P on the Si site at the (112)[11̄0] symmetric tilt grain boundary in C11b WSi₂, substitutional at the most open Si site, one solute per 0.82 nm² / DFT-r2SCAN (remark: not checked against measurements) / segregation energy from a substitutional site in bulk WSi2 (negative if bound): -0.14 eV